DFT results

compound, system, method, remark, enthalpy of reaction at 298 K [eV]
the reaction 7 Al(CH3CH(CH2)CH3)3(g) + Ti(N(CH3)2)4(g) → Al3Ti(s) + 4 Al(CH3CH(CH2)CH3)2(N(CH3)2)(g) + 13/2 CH3CH(CH3)CH3(g) + 13/2 CH3C(CH2)CH3(g), -, ωB97M-V with measured sublimation enthalpies and rev-vdW-DF2's formation energy of the solid, this method missed its lab check, -1.58
reaction TiCl4(g) + 7/3 Al(CH3)3(g) + 7/2 H2(g) → TiAl(s) + 4/3 AlCl3(g) + 7 CH4(g), -, ωB97M(2) with measured sublimation enthalpies and rev-vdW-DF2's formation energy of the solid, the same calculation in ωB97M-V missed its lab check, -4.90
reaction 2 Ni(CH2CHCH2)Cp(g) + 4 SiHCl3(g) → Ni2Si(s) + 3 SiCl4(g) + 2 CpH(g) + 2 CH3CHCH2(g), -, ωB97M(2) with measured sublimation enthalpies and rev-vdW-DF2's formation energy of the solid, the same calculation in ωB97M-V missed its lab check, -0.81
reaction Ni(Me-amd)2(g) + 2 SiH4(g) → NiSi2(s) + 2 CH3NC(CH3)NCH2(g) + 5 H2(g), "Me-amd: N,N'-dimethylacetamidinate", ωB97M(2) with measured sublimation enthalpies and rev-vdW-DF2's formation energy of the solid, the same calculation in ωB97M-V missed its lab check, 0.88